Calculated properties

r2SCAN meta-GGA predicts that Zr<sub>2</sub>FeZn (P4/mmm) has an interband ε<sub>2</sub> averaged over 800–2500 nm of 29. r2SCAN+rVV10 gives CsTlSc<sub>2</sub>Br<sub>8</sub> (R-3) a m<sub>e</sub>* of 9.10 m₀. r2SCAN meta-GGA predicts that Sc4PdGe3 (Pmm2) has an elastic constant C<sub>11</sub> of 142 GPa, an elastic constant C<sub>12</sub> of 95.2 GPa, an elastic constant C<sub>13</sub> of 51.9 GPa, an elastic constant C<sub>22</sub> of 146 GPa, an elastic constant C<sub>23</sub> of 57.2 GPa and an elastic constant C<sub>33</sub> of 193 GPa. r2SCAN meta-GGA gives TiPd<sub>9</sub>Bi<sub>2</sub> (P4/mmm) a shear modulus G of 41.3 GPa, a Young's modulus E of 114 GPa, a transverse contraction ratio of 0.37, a crystallographic density D<sub>x</sub> of 12 g/cm3, an inverse volume compressibility of 151 GPa and a universal anisotropy of 0.23. r2SCAN meta-GGA gives Li<sub>4</sub>NiPdGe<sub>2</sub> (P-4m2) an E<sub>form</sub> of -0.45 eV atom⁻¹. r2SCAN meta-GGA gives Na<sub>3</sub>POSe<sub>3</sub> (Cmc2<sub>1</sub>) a phosphorus electric field gradient (V<sub>zz</sub>) of -2.49 ×10²¹ V/m², a η<sub>Q</sub>(P) of 0.42, an oxygen electric field gradient (V<sub>zz</sub>) of 9.17 ×10²¹ V/m², a η<sub>Q</sub>(O) of 0.02, a magnitude of C<sub>Q</sub>(O) of 5.68 MHz and a highest zero-field quadrupole resonance frequency of the O nuclei of 1.70 MHz. r2SCAN meta-GGA gives ScPd<sub>14</sub>Au (P4/mmm) an absorption cross section per particle volume (C<sub>abs</sub>/V) for a small sphere immersed in water, 400 to 700 nm of 17 μm²/μm³ and an absorption cross section per particle volume (C<sub>abs</sub>/V) for a small sphere immersed in water, 700 to 1350 nm of 3.3 μm²/μm³. r2SCAN meta-GGA predicts that YbS<sub>2</sub> (P-1) has an E<sub>form</sub> of -1.65 eV atom⁻¹. r2SCAN+U shifted to the HSE06 gap gives AcCrMoO<sub>6</sub> (P312) a long-wavelength refractive index of 2.21, a high-frequency dielectric constant ε<sub>∞</sub> of 4.88, a refractive index at a wavelength of 589 nm of 2.33, a Δn(λ → ∞) of 0.098, an optical anisotropy Δn (589 nm) of 0.139 and an Abbe number (ν<sub>d</sub>) of 10. r2SCAN meta-GGA predicts that tungsten diboride (R-3m) has a W-5d N(E<sub>F</sub>) per eV per W atom of 0.73 and a B-2p N(E<sub>F</sub>) per eV per B atom of 0.080. r2SCAN meta-GGA gives Sc6Rh5Pt (Cmmm) a λ at the reflectance dip of 430 nm and a dip reflectance of 27 %. r2SCAN meta-GGA gives Ba<sub>3</sub>Ga<sub>4</sub>Sn<sub>4</sub> (Immm) a ρλ along the worst axis of 78.3 ×10⁻¹⁶ Ω m². r2SCAN meta-GGA gives Pd6GaGe (P4/mmm) a mean Bader basin volume V<sub>Bader</sub> of Pd of 15.4 Å3, a mean Bader basin volume V<sub>Bader</sub> of Ga of 12.0 Å3 and a mean Bader basin volume V<sub>Bader</sub> of Ge of 13.5 Å3. r2SCAN meta-GGA predicts that Co<sub>2</sub>RhGa<sub>3</sub> (P4/mmm) has a logarithmic volume derivative of the magnetic moment of 2.48 and an inverse volume compressibility of 192 GPa. r2SCAN meta-GGA gives TiTa5Mo4 (P4/mmm) a N(E<sub>F</sub>) with SOC of 0.90 per eV per atom. r2SCAN meta-GGA predicts that Sc3MgRu4 (R-3m) has a DOS at E<sub>F</sub> of 0.86 per eV per atom.